{"compound": "polar orthorhombic (Pca21) Hf0.5Zr0.5O2 with Al on 6.25% of the cation sites and compensating vacancies on 1.56% of the O sites", "system": "ε_biax = -2%, (001) film, one Hf15Zr15Al2O63 SQS, monodomain, axes: 1 long, 3 along P (P = 0 in fluorite)", "method": "r²SCAN+rVV10", "remark": "not checked against measurements", "piezoelectric constant e33 [C/m²]": -0.63, "piezoelectric constant e31 [C/m²]": -0.76, "piezoelectric constant e32 [C/m²]": -1.50, "piezoelectric constant e15 [C/m²]": -0.06, "piezoelectric constant e24 [C/m²]": 0.97}
{"compound": "Sn-doped polar orthorhombic Hf0.5Zr0.5O2 (Pca2₁) with Sn on 12.5% of cation sites", "system": "fully relaxed, one Hf14Zr14Sn4O64 special quasirandom structure (SQS), single-domain, x_1 along the long axis and x_3 along P, with P referenced to fluorite", "method": "DFT (r2SCAN)", "remark": "not checked against measurements", "piezoelectric constant e33 [C/m²]": -2.29, "piezoelectric constant e31 [C/m²]": -3.62, "piezoelectric constant e32 [C/m²]": -2.21, "piezoelectric constant e15 [C/m²]": -0.52, "piezoelectric constant e24 [C/m²]": 0.45}
{"compound": "GaN (wurtzite), Be content 16.7% and Sn content 16.7% of cation sites", "system": "zero external stress, random alloy modelled by one Ga32Be8Sn8N48 SQS, no domain walls", "method": "DFT (LDA)", "remark": "not checked against measurements", "piezoelectric constant e33 [C/m²]": 0.94, "piezoelectric constant e31 [C/m²]": -0.49, "piezoelectric constant e15 [C/m²]": -0.31, "piezoelectric constant e31,f of a clamped film [C/m²]": -0.74}
{"compound": "polar orthorhombic (Pca21) HfO2 with Sc on 6.25% of the cation sites and compensating vacancies on 1.56% of the O sites", "system": "ε_biax = -3%, (001) film, one Hf30Sc2O63 SQS, monodomain, axes: 1 long, 3 along P (P = 0 in fluorite)", "method": "DFT (PBEsol)", "remark": "not checked against measurements", "piezoelectric constant e33 [C/m²]": -0.31, "piezoelectric constant e31 [C/m²]": -0.48, "piezoelectric constant e32 [C/m²]": -1.47, "piezoelectric constant e15 [C/m²]": 0.07, "piezoelectric constant e24 [C/m²]": 0.86}
{"compound": "polar orthorhombic (Pca21) ZrO2 with Mg on 3.12% of the cation sites and compensating vacancies on 1.56% of the O sites", "system": "ε_biax = +2%, (111) film, one Zr31MgO63 SQS, monodomain, axes: 1 long, 3 along P (P = 0 in fluorite)", "method": "DFT (PBEsol)", "remark": "not checked against measurements", "piezoelectric constant e33 [C/m²]": -1.21, "piezoelectric constant e31 [C/m²]": -1.97, "piezoelectric constant e32 [C/m²]": -1.86, "piezoelectric constant e15 [C/m²]": -0.31, "piezoelectric constant e24 [C/m²]": 0.85}
{"compound": "polar orthorhombic (Pca21) ZrO2 with Sr on 3.12% of the cation sites and compensating vacancies on 1.56% of the O sites", "system": "ε_biax = +1%, (111) film, one Zr31SrO63 SQS, monodomain, axes: 1 long, 3 along P (P = 0 in fluorite)", "method": "DFT (LDA)", "remark": "not checked against measurements", "piezoelectric constant e33 [C/m²]": -1.54, "piezoelectric constant e31 [C/m²]": -1.11, "piezoelectric constant e32 [C/m²]": -1.76, "piezoelectric constant e15 [C/m²]": -0.19, "piezoelectric constant e24 [C/m²]": 0.72}
{"compound": "polar orthorhombic (Pca21) Hf0.5Zr0.5O2 with Mg on 6.25% of the cation sites and compensating vacancies on 3.12% of the O sites", "system": "ε_biax = +2%, (111) film, one Hf15Zr15Mg2O62 SQS, monodomain, axes: 1 long, 3 along P (P = 0 in fluorite)", "method": "DFT (r2SCAN)", "remark": "not checked against measurements", "piezoelectric constant e33 [C/m²]": -0.71, "piezoelectric constant e31 [C/m²]": -1.57, "piezoelectric constant e32 [C/m²]": -1.38, "piezoelectric constant e15 [C/m²]": -0.08, "piezoelectric constant e24 [C/m²]": 0.74}
{"compound": "magnesium-doped wurtzite ZnO (16.7% of cation sites)", "system": "(0001) film, +1% biaxial strain, one Zn40Mg8O48 SQS, single-domain", "method": "DFT (r2SCAN)", "remark": "not checked against measurements", "piezoelectric constant e33 [C/m²]": 1.48, "piezoelectric constant e31 [C/m²]": -0.57, "piezoelectric constant e15 [C/m²]": -0.44, "piezoelectric constant e31,f of a clamped film [C/m²]": -1.40}
{"compound": "wurtzite-structure AlN with 6.25% cation-site occupancy by zirconium and 2.08% charge-compensating metal-site vacancies", "system": "(0001) film, -3% biaxial strain, one Al44Zr3N48 SQS, single-domain", "method": "DFT (r2SCAN)", "remark": "not checked against measurements", "piezoelectric constant e33 [C/m²]": 1.80, "piezoelectric constant e31 [C/m²]": -0.88, "piezoelectric constant e15 [C/m²]": -0.51, "piezoelectric constant e31,f of a clamped film [C/m²]": -1.48}
{"compound": "AlN (wurtzite), Be content 16.7% and Hf content 16.7% of cation sites", "system": "zero external stress, random alloy modelled by one Al32Be8Hf8N48 SQS, no domain walls", "method": "DFT (PBEsol)", "remark": "not checked against measurements", "piezoelectric constant e33 [C/m²]": 2.58, "piezoelectric constant e31 [C/m²]": -0.58, "piezoelectric constant e15 [C/m²]": -0.19, "piezoelectric constant e31,f of a clamped film [C/m²]": -1.93}
{"compound": "wurtzite GaN with Ca on 8.33% of the cation sites and Si on 8.33% of the cation sites", "system": "stress-free, one quasi-random Ga40Ca4Si4N48 cell, single domain", "method": "DFT (PBEsol)", "remark": "not checked against measurements", "piezoelectric constant e33 [C/m²]": 0.77, "piezoelectric constant e31 [C/m²]": -0.39, "piezoelectric constant e15 [C/m²]": -0.33, "piezoelectric constant e31,f of a clamped film [C/m²]": -0.63}
{"compound": "wurtzite Al0.67Sc0.33N carrying Be on the cation sublattice at 2.08% site occupancy and O on the anion sublattice at 2.08% site occupancy", "system": "zero external stress, random alloy modelled by one Al31Sc16BeN47O SQS, no domain walls", "method": "DFT (r2SCAN)", "remark": "not checked against measurements", "piezoelectric constant e33 [C/m²]": 2.46, "piezoelectric constant e31 [C/m²]": -0.67, "piezoelectric constant e15 [C/m²]": -0.22, "piezoelectric constant e31,f of a clamped film [C/m²]": -2.16}